Calculated properties

We ran HSE06 on Ba₂LaInSe₅ (Cmc2₁, orthorhombic) and found that its clamped-ion dielectric permittivity ε(∞) is 5.98, its refractive index is 2.45, its optical birefringence is 0.091, its sub-bandgap reflectance is 0.176 and its high-frequency polarizability α_∞ is 41.4 Å³ per formula unit. We ran r2SCAN on Na2CO3 (C2/m) (remark: has imaginary modes) and found that its clamped-ion dielectric permittivity ε(∞) is 2.27, its refractive index is 1.51, its optical birefringence is 0.145, its sub-bandgap reflectance is 0.041, its high-frequency polarizability α_∞ is 4.79 Å³ per formula unit and its ω_LO,max is 1569 cm^-1. Experimentally, it has a refractive index of 1.535 (powder). We ran r2SCAN and HSE06 on Sr2Fe2OSe2F2 (I4/mmm) and found that its clamped-ion dielectric permittivity ε(∞) is 4.67, its ionic permittivity is 10.4, its refractive index is 2.16, its optical birefringence is 0.252, its sub-bandgap reflectance is 0.135 and its high-frequency polarizability α_∞ is 20.4 Å³ per formula unit. We ran HSE06 on Zn₄P₆N₁₂Te (I-43m, cubic) and found that its clamped-ion dielectric permittivity ε(∞) is 4.27, its refractive index is 2.07, its optical birefringence is 0.000, its sub-bandgap reflectance is 0.121 and its high-frequency polarizability α_∞ is 35.6 Å³ per formula unit. When La2MgTiO6 (R-3) is calculated with HSE06, the clamped-ion dielectric permittivity ε(∞) is 4.52, the refractive index is 2.13, the optical birefringence is 0.055, the sub-bandgap reflectance is 0.130 and the high-frequency polarizability α_∞ is 15.7 Å³ per formula unit. When Mg3SeS2 (Immm) is calculated with HSE06, the clamped-ion dielectric permittivity ε(∞) is 5.26, the refractive index is 2.29, the optical birefringence is 0.005, the sub-bandgap reflectance is 0.154 and the high-frequency polarizability α_∞ is 15.6 Å³ per formula unit. When V4O5(AsO4)2 (P1) is calculated with HSE06, the clamped-ion dielectric permittivity ε(∞) is 4.71, the refractive index is 2.17, the optical birefringence is 0.179, the sub-bandgap reflectance is 0.136 and the high-frequency polarizability α_∞ is 27.6 Å³ per formula unit. We ran HSE06 on Sr₁₀MgRu₄O₂₀ (I4/m, tetragonal) and found that its clamped-ion dielectric permittivity ε(∞) is 15.7, its refractive index is 3.96, its optical birefringence is 2.504, its sub-bandgap reflectance is 0.356 and its high-frequency polarizability α_∞ is 95.0 Å³ per formula unit.